First-principles data

We ran HSE06 hybrid DFT on the •C≡Si3 defect near the Al₂O₃/4H-SiC(0001) interface (1.0 Å into the 4H-SiC from interface 2, the C face, (000-1), of 4H-SiC against Al2O3, total charge +1, reaction: C-H → bare C + H in a nearby bond) (remark: one path at one site in one model; this method missed its lab check) and found that its energy of the initial state relative to the neutral passivated site alone and a hole at the valence edge of 4H-SiC is -0.09 eV and its energy of the transition state relative to the neutral passivated site alone and a hole at the valence edge of 4H-SiC is 2.73 eV.

We ran PBE0-D3(BJ)//ωB97X-D3(BJ) on gaseous W(O)Me2 (name: dimethyloxotungsten) (remark: not checked against measurements) and found that its anion vertical detachment energy is 0.99 eV.

When the breaking of the Ge-Si bond in a cluster model of SiGe, Ge(SiH₃)F₂-SiH₃, on reaction with HF in the aqueous phase (direct reaction in 1 M etchant without forming an adduct, 3 extra explicit solvent waters) is calculated with ωB97M-V/C-PCM//B3LYP-D4 (remark: this method missed its lab check; the change with temperature is unreliable; ωB97M-V's barriers for Ge and SiGe are far above those from measured etch rates), the log10 of the Eyring rate per bond in s⁻¹ (80 °C, 1 mol/L of etchant) is -13.4.

When the reaction SnCl4(g) + H* → SnCl3* + HCl(g) (exchange with a surface group; the two bonds swap partners) at a surface Ge atom next to Ge on H/Si(001)-(2×1) (slab model with a 2.36 nm² lateral cell) is calculated with transition-state theory on RPBE//r2SCAN+rVV10 (remark: not checked against measurements; other bonds change too), the log10 of the rate of crossing the barrier in s⁻¹ (from the gas at 1 Torr, per free site, 400 °C) is -11.9, the log10 of the rate of crossing the barrier in s⁻¹ (from the gas at 1 Torr, per free site, 600 °C) is -8.6, the log10 of the rate of crossing the barrier in s⁻¹ (from the gas at 1 Torr, per free site, 800 °C) is -6.5 and the log10 of the rate of crossing the barrier in s⁻¹ (from the gas at 1 Torr, per free site, 1000 °C) is -5.1.

We ran DFT-LDA on wurtzite Al0.67Sc0.33N with B on 8.33% of the cation sites ((0001) film at -3% biaxial strain, one quasi-random Al28Sc16B4N48 cell, single domain) (remark: not checked against measurements) and found that its piezoelectric constant e33 is 1.47 C/m², its piezoelectric constant e31 is -0.77 C/m², its piezoelectric constant e15 is -0.45 C/m² and its piezoelectric constant e31,f of a clamped film is -1.60 C/m².

When bis(2,4-dimethylpentadienyl)ruthenium adsorbed on a full inhibitor layer of aniline (bound by aniline → C6H6N* + ½ H2; 1.9 per nm²) on Ru (0001), bare (1.57 nm² of surface per supercell) is calculated with transition-state theory on optB88-vdW//r2SCAN+rVV10 (remark: not checked against measurements; with estimated vibrations), the Arrhenius activation energy of molecular desorption (250 °C) is 1.06 eV, the log10 of the rate constant of molecular desorption in s⁻¹ (150 °C) is 6.3, the log10 of the rate constant of molecular desorption in s⁻¹ (250 °C) is 8.7 and the log10 of the rate constant of molecular desorption in s⁻¹ (350 °C) is 10.4.

We ran detailed balance with unit sticking on rev-vdW-DF2 on cyclo[CH(SiH3)CHCHCHCH] adsorbed on Si-terminated CoSi2(111) (remark: this method missed its lab check on binding energies) and found that its log10 of the desorption rate constant in s⁻¹ (200 °C) is 10.4, its log10 of the desorption rate constant in s⁻¹ (300 °C) is 11.7 and its log10 of the desorption rate constant in s⁻¹ (400 °C) is 12.6.

We ran transition-state theory on r2SCAN+rVV10 on the reaction Hf(NEtMe)4 → Hf(NEtMe)3* + NEtMe* (Hf(NEtMe)4 = tetrakis(ethylmethylamido)hafnium) at a full inhibitor layer of butylphosphonic acid (bound by BuPO3H2 → PC4H10O3* + ½ H2; 5.4 per nm²) on W (110), bare (lateral cell area 1.48 nm², under 10 Pa of gas) (remark: not checked against measurements; a surface atom is drawn up, over an unknown barrier; from a constrained structure, not a true saddle; its electronic state is in doubt; the inhibitors move aside, over an unknown barrier; the top may be a constrained point on the way into the layer; with estimated vibrations) and found that its log10 of the prefactor of the reaction from the adsorbed state in s⁻¹ (250 °C) is 9.4 and its log10 of the rate constant of the reaction from the adsorbed state in s⁻¹ (250 °C) is -84.2.

When amorphous Ti42C17N41 (without spin) is calculated with RPBE on rescaled r2SCAN cells (remark: not checked against measurements; a learned potential made the glass), the density is 4.15 g/cm³.

When Au on Ti's site in TiAlN2 (I41/amd) (an ordered alloy) is calculated with RPBE on r2SCAN geometries (remark: not checked against measurements), the solution energy (against bulk Au and bulk Ti) is 7.70 eV.

We ran ωB97X-D3(BJ) on gaseous WO⁻ (quartet, anion of: tungsten monoxide) and found that its W-O distance is 1.712 Å.

We ran r2SCAN on HSE06 geometries on the Va_Zr–Va_O complex in monoclinic zirconia (P2₁/c, monoclinic) (charge -3, spin 1/2, on the O site with 3 Zr at a mean 2.09 Å, about C1 symmetry, nucleus: O with 4 Zr at 2.13 to 2.31 Å, 5.55 Å from the atom with the most spin) and found that its quadrupole coupling eQVzz/h of ¹⁷O is -0.86 MHz and its net spin on the atom (in its Voronoi cell) is 0.007 electrons.